Computed values

r2SCAN+rVV10 predicts that the etch step (*Si)3Si(CH3) + HCl(g) → (*Si)2SiCl(CH3) + *SiH (HCl breaking the Si-Si back bond) on CH$_3$-passivated Si(111) with one CH$_3$ per outermost Si atom (1.15 nm² surface cell) has a ΔE$_{ZPE}$, adsorbed reactant to TS of -0.01 eV, a ΔE$_{ZPE}$ of the transition state vs. separated reactants of 0.01 eV, a zero-point vibrational energy (ZPVE) correction to the pre-reaction adsorption energy of 0.02 eV and a ZPE(product) − ZPE(separated reactants) of 0.10 eV.
r2SCAN+rVV10 gives the reaction O-H* + SiH3(NiPr2) → O-SiH2(NiPr2)* + H2 (first ligand exchange) on α-cristobalite SiO$_2$(101) surface with 4.9 single silanol groups/nm² (1.63 nm² supercell) a change in zero-point energy from the adsorbed initial state to the transition state of -0.08 eV, a change in zero-point energy from the separated reactants to the transition state of -0.06 eV, a ΔZPE of adsorption prior to reaction of 0.01 eV and a zero-point energy correction to the reaction energy (separated reactants to separated products) of -0.18 eV.